Q: What does HSE06 on r2SCAN geometries give for an O atom (bonded to 1 Ga and 2 Zn; to 1 Ga and 3 Zn without the defect; 2.84 Å from the defect) at an O vacancy holding two H (charge +2; as one H on metal and a hydroxyl; the missing O was bonded to 2 Ga and 1 Zn; nearest metals Ga at 1.8 Å, Zn at 2.2 Å, Ga at 2.9 Å, Zn at 3.1 Å and Ga at 3.2 Å) in gallium zinc oxide (amorphous, 1 Ga per 1 Zn) (remark: such values missed their lab check; a learned potential made the glass)?
A: The ¹⁷O quadrupolar coupling constant C_Q is 5.16 MHz.

Q: What does HSE06 on r2SCAN geometries give for an O atom (bonded to 3 In and 1 Ga; 3.44 Å from the defect) at interstitial H (charge +1; as a hydroxyl; nearest metals Ga at 2.4 Å, Ga at 2.5 Å, In at 2.6 Å, In at 2.6 Å and In at 2.7 Å) in indium gallium oxide (amorphous, 1 In per 1 Ga) (remark: such values missed their lab check; a learned potential made the glass)?
A: The ¹⁷O quadrupolar coupling constant C_Q is 2.02 MHz.

Q: What does HSE06 on r2SCAN geometries give for an O atom (bonded to 2 In and 2 Zn; 2.48 Å from the defect) at an O vacancy holding two H (charge 0; as two H on metals; the missing O was bonded to 1 In and 3 Zn; nearest metals Zn at 1.8 Å, In at 1.9 Å, Zn at 2.0 Å, Zn at 3.2 Å and Zn at 3.2 Å) in low-density amorphous structure of InGaZnO4 at 4.75 grams per cubic centimetre (remark: such values missed their lab check; a learned potential made the glass; includes a lasting rearrangement of the glass)?
A: The ¹⁷O quadrupolar coupling constant C_Q is -2.20 MHz.

Task: estimate the LAK on r2SCAN geometries result for an O atom (bonded to 2 Ga and 1 Zn; 2.82 Å from the defect) at interstitial H (charge -1; as a hydroxyl; nearest metals Ga at 2.5 Å, Ga at 2.5 Å, Ga at 2.6 Å, Ga at 3.0 Å and Ga at 3.1 Å) in gallium zinc oxide (amorphous, 2 Ga per 1 Zn) (remark: such values missed their lab check; a learned potential made the glass; metals trap two of the electrons; includes a lasting rearrangement of the glass; the sign means little, as η is near 1).
Answer: ¹⁷O quadrupolar coupling constant C_Q -5.04 MHz

Task: estimate the DFT-r2SCAN result for an O atom (of a hydroxyl; neighbours In at 2.21 Å (which has 6 O), In at 2.30 Å (5 O), In at 2.37 Å (6 O); H at 0.970 Å; 0.97 Å from the defect) at interstitial H (charge +1; as a hydroxyl; nearest metals In at 2.6 Å, In at 2.6 Å, In at 2.9 Å, In at 3.4 Å and In at 3.5 Å) in amorphous In-Zn oxide (In:Zn = 2:1) (remark: such values missed their lab check; a learned potential made the glass).
Answer: ¹⁷O quadrupolar coupling constant C_Q -6.05 MHz and ηQ 0.77

Q: What does HSE06 on r2SCAN geometries give for an O atom (bonded to 3 Ga; 2.35 Å from the defect) at interstitial H (charge -1; as H on metal; nearest metals Zn at 1.7 Å, Ga at 1.7 Å, Ga at 2.6 Å, Ga at 2.6 Å and Ga at 3.3 Å) in gallium zinc oxide (amorphous, 5 Ga per 1 Zn) (remark: such values missed their lab check; a learned potential made the glass; usually not the lowest form at this charge)?
A: The ¹⁷O quadrupolar coupling constant C_Q is 5.58 MHz.

Task: estimate the LAK on r2SCAN geometries result for an O atom (bonded to 4 Zn; 3.24 Å from the defect) at an O vacancy with one H 2.4 Å away (charge -1; as H on metal; the missing O was bonded to 1 In and 3 Zn; the metals nearest to the vacant site are In at 1.7 Å, Zn at 1.8 Å, Zn at 2.0 Å, Zn at 2.3 Å and In at 3.3 Å) in amorphous In-Zn oxide (In:Zn = 1:3) (remark: such values missed their lab check; a learned potential made the glass; it may ionize in a larger cell; metals trap two of the electrons, and in HSE06 such forms are almost never as stable as charge +1).
Answer: ¹⁷O quadrupolar coupling constant C_Q 2.03 MHz

Task: estimate the HSE06 on r2SCAN geometries result for an O atom (bonded to 1 In and 2 Ga; 2.75 Å from the defect) at an O vacancy holding two H (charge 0; as two H on metals; the missing O was bonded to 3 Ga and 1 Zn; nearest metals Ga at 1.7 Å, Ga at 2.0 Å, Ga at 2.4 Å, Zn at 2.7 Å and Ga at 3.5 Å) in amorphous 1:4:1 indium-gallium-zinc oxide (remark: such values missed their lab check; a learned potential made the glass).
Answer: ¹⁷O quadrupolar coupling constant C_Q 3.95 MHz

Task: estimate the DFT-r2SCAN result for an O atom (bonded to 1 In and 3 Ga at 1.85 to 2.46 Å) in indium gallium oxide (amorphous, 1 In per 2 Ga) (melt-quench model no. 5, without defects) (remark: such values missed their lab check; a learned potential made the glass; the sign means little, as η is near 1).
Answer: ¹⁷O quadrupolar coupling constant C_Q -4.19 MHz and ηQ 0.91

Task: estimate the HSE06 on r2SCAN geometries result for an O atom (bonded to 4 In; 3.65 Å from the defect) at interstitial H (charge +1; as a hydroxyl; nearest metals Zn at 2.5 Å, In at 2.6 Å, In at 2.6 Å, In at 3.0 Å and Zn at 3.2 Å) in amorphous In-Zn oxide (In:Zn = 5:1) (remark: such values missed their lab check; a learned potential made the glass; the sign means little, as η is near 1).
Answer: ¹⁷O quadrupolar coupling constant C_Q -1.36 MHz

Q: What does LAK on r2SCAN geometries give for an O atom (bonded to 1 In, 1 Ga and 1 Zn; to 1 In, 1 Ga and 2 Zn without the defect; 2.67 Å from the defect) at an O vacancy holding one H (charge +1; as H on metal; the missing O was bonded to 1 In, 1 Ga and 1 Zn; nearest metals Ga at 1.9 Å, Zn at 2.2 Å, Zn at 2.7 Å, In at 3.0 Å and Ga at 3.7 Å) in amorphous In-Ga-Zn oxide (In:Ga:Zn = 2:1:2) (remark: such values missed their lab check; a learned potential made the glass; the sign means little, as η is near 1)?
A: The ¹⁷O quadrupolar coupling constant C_Q is 4.41 MHz.

Q: What does DFT-r2SCAN give for an O atom (bonded to 2 Ga and 1 Zn; 2.87 Å from the defect) at an O vacancy (charge 0; the missing O was bonded to 2 Ga and 2 Zn; nearest metals Zn at 1.5 Å, Ga at 1.5 Å, Zn at 2.3 Å, Ga at 2.3 Å and Ga at 3.5 Å) in amorphous 1:3:2 indium-gallium-zinc oxide (remark: such values missed their lab check; a learned potential made the glass)?
A: The ¹⁷O quadrupolar coupling constant C_Q is 4.59 MHz and the ηQ is 0.73.

Task: estimate the DFT-r2SCAN result for an O atom (bonded to 2 In and 2 Zn; 3.91 Å from the defect) at an O vacancy with one H 2.9 Å away (charge -1; as H on metal; the missing O was bonded to 2 In, 1 Ga and 1 Zn; the metals nearest to the vacant site are In at 1.4 Å, Ga at 1.7 Å, In at 2.5 Å, Zn at 2.5 Å and In at 3.6 Å) in amorphous 3:1:1 indium-gallium-zinc oxide (remark: such values missed their lab check; a learned potential made the glass; metals trap two of the electrons, and in HSE06 such forms are almost never as stable as charge +1).
Answer: ¹⁷O quadrupolar coupling constant C_Q 1.25 MHz and ηQ 0.71

Q: What does HSE06 on r2SCAN geometries give for an O atom (bonded to 1 Ga and 3 Zn; 2.59 Å from the defect) at interstitial H (charge -1; as H on metal; nearest metals In at 1.8 Å, Zn at 1.9 Å, Zn at 2.5 Å, Zn at 3.0 Å and Zn at 3.0 Å) in amorphous In-Ga-Zn oxide (In:Ga:Zn = 1:3:6) (remark: such values missed their lab check; a learned potential made the glass; usually not the lowest form at this charge)?
A: The ¹⁷O quadrupolar coupling constant C_Q is 2.54 MHz.

Q: What does LAK on r2SCAN geometries give for an O atom (of a hydroxyl; neighbours Ga at 1.87 Å (which has 5 O), In at 2.16 Å (6 O); H at 0.994 Å; 0.99 Å from the defect) at interstitial H (charge -1; as a hydroxyl; nearest metals Ga at 2.4 Å, In at 2.6 Å, Ga at 2.8 Å, In at 3.0 Å and In at 3.1 Å) in indium gallium oxide (amorphous, 2 In per 1 Ga) (remark: such values missed their lab check; a learned potential made the glass; metals trap two of the electrons, and in HSE06 such forms are almost never as stable as charge +1)?
A: The ¹⁷O quadrupolar coupling constant C_Q is -5.19 MHz and the ηQ is 0.73.

Task: estimate the DFT-r2SCAN result for an O atom (bonded to 1 In and 2 Ga; 3.28 Å from the defect) at an O vacancy with one H 2.1 Å away (charge -1; as H on metal; the missing O was bonded to 1 In and 2 Ga; the metals nearest to the vacant site are Ga at 1.6 Å, Ga at 1.6 Å, In at 2.3 Å, Ga at 3.5 Å and Ga at 3.8 Å) in amorphous 2:3:1 indium-gallium-zinc oxide (remark: such values missed their lab check; a learned potential made the glass; metals trap two of the electrons, and in HSE06 such forms are almost never as stable as charge +1).
Answer: ¹⁷O quadrupolar coupling constant C_Q 2.86 MHz and ηQ 0.71

Task: estimate the DFT-r2SCAN result for an O atom (bonded to 3 Ga; 3.46 Å from the defect) at interstitial H (charge -1; as a hydroxyl; nearest metals Ga at 2.3 Å, Ga at 2.8 Å, Ga at 2.8 Å, Ga at 2.8 Å and Ga at 3.2 Å) in amorphous In-Ga oxide (In:Ga = 1:5) (remark: such values missed their lab check; a learned potential made the glass; the structure isn't a minimum in HSE06; metals trap two of the electrons, and in HSE06 such forms are almost never as stable as charge +1).
Answer: ¹⁷O quadrupolar coupling constant C_Q 4.93 MHz and ηQ 0.47

Task: estimate the DFT-r2SCAN result for an O atom (bonded to 1 Ga and 2 Zn; to 2 Ga and 1 Zn without the defect; 2.31 Å from the defect) at interstitial H (charge -1; as a hydroxyl; nearest metals Ga at 2.4 Å, Zn at 2.4 Å, Zn at 2.5 Å, Zn at 2.6 Å and Zn at 2.7 Å) in amorphous Ga-Zn oxide (Ga:Zn = 1:2) (remark: such values missed their lab check; a learned potential made the glass; metals trap two of the electrons, and in HSE06 such forms are almost never as stable as charge +1).
Answer: ¹⁷O quadrupolar coupling constant C_Q 4.95 MHz and ηQ 0.34

Task: estimate the HSE06 on r2SCAN geometries result for an O atom (bonded to 4 Zn; 3.00 Å from the defect) at interstitial H (charge -1; as H on metal; nearest metals Zn at 1.6 Å, Ga at 1.7 Å, Ga at 3.1 Å, Zn at 3.2 Å and Zn at 3.4 Å) in amorphous Ga-Zn oxide (Ga:Zn = 1:5) (remark: such values missed their lab check; a learned potential made the glass; usually not the lowest form at this charge; the sign means little, as η is near 1).
Answer: ¹⁷O quadrupolar coupling constant C_Q 3.46 MHz

Q: What does DFT-r2SCAN give for an O atom (bonded to 4 In at 2.14 to 2.27 Å) in amorphous 3:2:1 indium-gallium-zinc oxide (melt-quench model no. 5, without defects) (remark: such values missed their lab check; a learned potential made the glass)?
A: The ¹⁷O quadrupolar coupling constant C_Q is -1.39 MHz and the ηQ is 0.82.

Task: estimate the LAK on r2SCAN geometries result for an O atom (bonded to 2 In and 1 Zn; to 2 In and 2 Zn without the defect; 2.97 Å from the defect) at an O vacancy holding two H (charge 0; as two H on metals; the missing O was bonded to 2 In and 2 Zn; nearest metals Zn at 2.0 Å, In at 2.1 Å, Zn at 2.5 Å, In at 2.7 Å and In at 3.4 Å) in indium zinc oxide (amorphous, 1 In per 1 Zn) (remark: such values missed their lab check; a learned potential made the glass; the structure isn't a minimum in HSE06).
Answer: ¹⁷O quadrupolar coupling constant C_Q -3.72 MHz

Task: estimate the HSE06 on r2SCAN geometries result for an O atom (bonded to 4 In; 3.92 Å from the defect) at an O vacancy holding one H (charge +1; as H on metal; the missing O was bonded to 3 In; nearest metals In at 2.1 Å, In at 2.2 Å, In at 2.9 Å, In at 3.7 Å and In at 3.7 Å) in amorphous 4:1:1 indium-gallium-zinc oxide (remark: such values missed their lab check; a learned potential made the glass).
Answer: ¹⁷O quadrupolar coupling constant C_Q 4.71 MHz

Task: estimate the DFT-r2SCAN result for an O atom (neighbours Zn at 1.91 Å (which has 4 O), Zn at 1.93 Å (4 O), In at 2.15 Å (5 O); 3.14 Å from the defect) at an O vacancy (charge +2; the missing O was bonded to 1 In and 3 Zn; nearest metals Zn at 2.5 Å, In at 2.8 Å, Zn at 2.9 Å, Zn at 3.0 Å and Zn at 3.1 Å) in amorphous In-Zn oxide (In:Zn = 1:2) (remark: such values missed their lab check; a learned potential made the glass).
Answer: ¹⁷O quadrupolar coupling constant C_Q 5.31 MHz and ηQ 0.54

Q: What does HSE06 on r2SCAN geometries give for an O atom (bonded to 3 Ga; 2.26 Å from the defect) at interstitial H (charge +1; as a hydroxyl; nearest metals Ga at 2.4 Å, Ga at 2.4 Å, Ga at 2.5 Å, Ga at 2.5 Å and Ga at 2.6 Å) in glassy Ga2O3 (remark: such values missed their lab check; a learned potential made the glass)?
A: The ¹⁷O quadrupolar coupling constant C_Q is 5.33 MHz.